C14H20MnN2S10 [P-1] by optB88-vdW → largest on-site spin moment 4.484 μ_B